DFT results

Crystal  System  Functional  Remark  Initial-state O 1s binding-energy shift (relative to its element's mean in the defect-free film) [eV]  Initial-state O 1s binding-energy shift (relative to the same atom without the defect) [eV]
underdense amorphous InGaZnO₄ of density 4.75 g/cm³  O atom (bonded to 3 In; 3.98 Å from the defect) at an O vacancy (charge 0; the missing O was bonded to 1 In, 1 Ga and 1 Zn; nearest metals Ga at 1.5 Å, In at 1.9 Å, Zn at 2.2 Å, Ga at 3.3 Å and Ga at 3.4 Å)  DFT (r2SCAN)  not checked against measurements; a learned potential made the glass; with the core hole its sign may differ  -0.75  -0.06